First-principles data

DFT (PBEsol) predicts that the (100) surface of AgSbS in Pnma (12.3 Å thick) has an ionization potential of 4.65 eV. DFT-LDA predicts that the (11-20) surface of SrPtTeO6 in P312 (5.2 Å film) has a conduction band minimum below the vacuum level of 6.26 eV. AM05 predicts that the (110) surface of RuCoGaGe in F-43m (10.4 Å thick) (remark: doubtful: it includes the strain energy of another functional's geometry) has a surface energy per unit area of 1.42 J m-2. r2SCAN meta-GGA gives a scandium atom occupying a tin lattice site (10-fold site) in Pt2Sn3 in P6_3/mmc (dopant: Sc, 4.17%) a unit-cell parameter a of 4.367 Å, a lattice constant c of 13.04 Å, an average distance from the dopant site to its 10 nearest neighbors of 3.025 Å and a change in cell volume per atom of -0.257 %. optPBE-vdW gives an iron atom occupying a molybdenum lattice site in ordered W0.5Mo0.5RhCo2 in Amm2 (sublattice concentration 1/4) an average DOS within approximately ±0.4 eV of the Fermi level of 0.896 states/eV per atom, a spin polarisation of the electronic states near the Fermi level of 1.11 %, a net spin magnetisation per cell of 11.93 μ_B and a maximum atom-resolved spin moment of 2.776 μ_B. DFT (PBEsol) gives a cadmium atom occupying an iron lattice site (next to 8 Fe) in D03 triiron aluminide (sublattice concentration 1/24) an average DOS within approximately ±0.4 eV of the Fermi level of 0.999 states/eV per atom, a spin polarisation of the electronic states near the Fermi level of -29.67 % and a maximum atom-resolved spin moment of 2.414 μ_B. DFT (PBEsol) gives the (100) surface of Sc2V3O8 in C2/m (14.9 Å thick) an average DOS within approximately ±0.2 eV of the Fermi level of 0.466 states/eV per atom, a spin polarisation of the electronic states near the Fermi level of 79.94 % and a maximum atom-resolved spin moment of 1.377 μ_B. DFT (PBEsol) predicts that TlZnCl3 in C2/m has a directional harmonic mean hole mass ⟨1/mh*⟩⁻¹ of 1.078 m_0, a Voigt–Reuss–Hill shear modulus of 5.90 GPa, a Hill-averaged Young's modulus of 15.53 GPa, a VRH Poisson's ratio of 0.315 and a longitudinal wave speed cL in a polycrystal of 2.182 km s⁻¹. rVV10 gives MoVS3Se in Pm an average DOS within approximately ±0.4 eV of the Fermi level of 0.586 states/eV per atom. DFT-LDA predicts that As substituting for Te (site 3 of 3) in Ag2SnTe3 in Cc (1 in 18) has a calculated energy separation between the highest filled and lowest empty states of 0.000 eV. r2SCAN meta-GGA predicts that the (100) surface of Au4InSnSb2 in I4/mmm (14.1 Å film) has a surface energy per unit area of 0.46 J m-2. HSEsol predicts that Ti3IrCo2 in P-3m1 has a calculated band gap Eg of 0.00 eV.